{"compound": "ZrNi6Si4", "space_group": "P-6m2, hexagonal", "system": "silicon-site gallium (6-fold site), 1-in-12 replacement", "method": "BEEF-vdW", "density of states within about 0.4 eV of the Fermi level [states/eV per atom]": 0.529}
{"compound": "BaLaTe2", "space_group": "P4/mmm, tetragonal", "method": "MS-PBEl", "density of states within about 0.4 eV of the Fermi level [states/eV per atom]": 0.508}
{"compound": "Sc5Ag4Zn", "space_group": "P4/mmm, tetragonal", "system": "(110) slab, slab thickness = 4.8 Å", "method": "r²SCAN", "mean distance to the nearest neighbour [Å]": 2.782, "distance between the film's outermost nuclei [Å]": 2.428, "shortest distance between two atoms [Å]": 2.768}
{"compound": "ZrRhAl2", "space_group": "P4/mmm", "method": "HSE", "density of states within about 0.4 eV of the Fermi level [states/eV per atom]": 0.437}
{"compound": "La3CdAlS7", "space_group": "P6_3, hexagonal", "system": "neutral sulfur vacancy (site 1 of 3), simulation box of 24 atoms", "method": "HSE", "mean outward shift of the defect site's first shell of neighbours [Å]": -0.346, "largest shift of a host atom [Å]": 0.346}
{"compound": "Sc5As2Se2", "space_group": "Cmce, orthorhombic", "system": "scandium-site yttrium (next to 4 As and 2 Se), 1-in-20 replacement", "method": "GGA-PBEsol", "density of states within about 0.4 eV of the Fermi level [states/eV per atom]": 0.733}
{"compound": "Hf2TiAl3", "space_group": "P63/mmc", "method": "HSE", "remark": "doubtful: it includes the strain energy of another functional's geometry", "formation energy [eV per atom]": -0.4}
{"compound": "Co2Ni3Cu", "space_group": "P-3m1", "system": "neutral Cu vacancy, 36-atom cell, from the pure elements", "method": "MACE-MPA-0 (machine-learned potential)", "formation energy [eV]": 1.5}
{"compound": "BaAs3", "space_group": "P21/c", "system": "(010) surface, 15.7 Å film", "method": "rev-vdW-DF2", "work function [eV]": 4.0}
{"compound": "Ti6N2O", "space_group": "P-31m", "system": "(10-10) surface, 8.9 Å film", "method": "HSE", "work function [eV]": 2.9}
{"compound": "TiPt3S3Se5", "space_group": "Cm, monoclinic", "system": "neutral selenium vacancy (site 5 of 5), supercell size: 24 atoms, reference: pure elements", "method": "optB86b-vdW", "remark": "doubtful: it includes the strain energy of another functional's geometry", "formation energy [eV]": 1.7}
{"compound": "D03 Ta3W", "space_group": "Fm-3m", "system": "(110) surface, 9.2 Å film", "method": "GGA-PBEsol", "calculated band gap [eV]": 0.0}
{"compound": "Pt3In", "space_group": "C2/m, monoclinic", "system": "neutral platinum vacancy (site 1 of 3), simulation box of 32 atoms", "method": "GGA-PBEsol", "density of states within about 0.4 eV of the Fermi level [states/eV per atom]": 0.569}
{"compound": "Sc2CoSi2", "space_group": "P4/mbm, tetragonal", "system": "neutral silicon vacancy, simulation box of 30 atoms", "method": "HSEsol", "density of states within about 0.4 eV of the Fermi level [states/eV per atom]": 0.504}
{"compound": "Mg3Hg2Se5", "space_group": "I-4m2, tetragonal", "system": "(100) slab, slab thickness = 8.5 Å", "method": "r²SCAN", "calculated smallest direct gap [eV]": 1.473}
{"compound": "Ti2Au2AlIn", "space_group": "Amm2, orthorhombic", "method": "HSE", "volume [Å³ per atom]": 17}
{"compound": "LaIrRhSnP", "space_group": "P4/nmm, tetragonal", "system": "(100) slab, slab thickness = 4.1 Å", "method": "HSE", "density of states within about 0.2 eV of the Fermi level [states/eV per atom]": 0.465}
{"compound": "TaAu5", "space_group": "P-62m", "system": "(10-10) surface, 17.1 Å film", "method": "GGA-PBEsol", "surface energy [J/m²]": 1.5}
{"compound": "BaMn2PAs", "space_group": "I4mm", "system": "(100) surface, 5.7 Å film", "method": "r²SCAN", "remark": "doubtful: it includes the strain energy of another functional's geometry", "surface energy [J/m²]": 1.1}
{"compound": "TiGa2F8", "space_group": "C2/m, monoclinic", "system": "(010) slab, slab thickness = 6.9 Å", "method": "HSE", "calculated smallest direct gap [eV]": 4.638}
{"compound": "Mn2Ga5", "system": "(100) thin film, t ≈ 9 Å, outermost Ga atoms replaced with Sn", "method": "HSE", "remark": "doubtful", "work function [eV]": 4.1}
{"compound": "SnGeSe2", "space_group": "P2_1/c, monoclinic", "system": "2D sheet, 1L", "method": "HSE", "electron affinity [eV]": 3.1}
{"compound": "Mn4PSbAs2", "space_group": "Cm, monoclinic", "method": "r²SCAN", "remark": "doubtful: this method may have relaxed the cell to another structure than the given one", "density of states within about 0.4 eV of the Fermi level [states/eV per atom]": 0.433, "spin polarisation near the Fermi level [%]": 6.89, "largest spin moment on one atom [μB]": 3.878, "energy of mixing from Mn4PAs3 and Mn4PSb3 in the Pm structure [meV/atom]": 21.56}
{"compound": "GeSi3", "space_group": "I-42d, tetragonal", "system": "(110) slab, film thickness: 3.9 Å, termination: H", "method": "TASK", "electron affinity [eV]": 2.4}
{"compound": "Y2Cr3FeCo2C2", "space_group": "Fmmm", "method": "r²SCAN", "remark": "not the ground state; doubtful", "shear modulus (Hill average) [GPa]": 60.44, "Young's modulus (Hill average) [GPa]": 157.4, "energy of mixing from YFe2CoC and YCr2CoC in the P4/mmm structure [meV/atom]": -11.31, "Poisson's ratio (Hill average)": 0.302, "longitudinal speed of sound in a polycrystal [km/s]": 5.646, "transverse speed of sound in a polycrystal [km/s]": 3.006}
{"compound": "V6W5Mo", "space_group": "C2/m, monoclinic", "system": "tungsten-site tantalum (site 2 of 3), 1-in-10 replacement", "method": "r²SCAN", "lattice constant a [Å]": 7.511, "lattice constant b [Å]": 13.04, "lattice constant c [Å]": 4.340, "mean distance from the doped site to its 8 nearest neighbours [Å]": 2.696, "change in volume per atom [%]": 0.732}
{"compound": "RhSb", "space_group": "Pnma", "system": "(001) surface, 12.6 Å film", "method": "GGA-PBEsol", "surface energy [J/m²]": 1.2}
{"compound": "Rb2AuBi", "space_group": "Cmcm, orthorhombic", "system": "gold-site platinum, 1-in-8 replacement", "method": "HSE", "lattice constant a [Å]": 11.25, "lattice constant b [Å]": 7.969, "lattice constant c [Å]": 7.245, "mean distance from the doped site to its 2 nearest neighbours [Å]": 2.647, "change in volume per atom [%]": 0.323}
{"compound": "SrZn2AlSi", "space_group": "I4mm, tetragonal", "method": "r²SCAN", "formation energy [eV per atom]": -0.3}
{"compound": "La2YRhPd2Sn3", "space_group": "Amm2", "system": "(010) surface, 19.6 Å film", "method": "r2SCAN+SOC", "remark": "doubtful: it includes the strain energy of another functional's geometry", "surface energy [J/m²]": 1.1}
{"compound": "γ-YDS", "system": "silicon-site germanium, 1-in-8 replacement", "method": "HSE", "substitution energy [eV]": 3.8}
{"compound": "monoclinic V6C5", "space_group": "C2/m", "system": "neutral C vacancy (site 2 of 3), 33-atom cell, V-rich", "method": "HSE", "remark": "doubtful: it includes the strain energy of another functional's geometry", "formation energy [eV]": 0.1}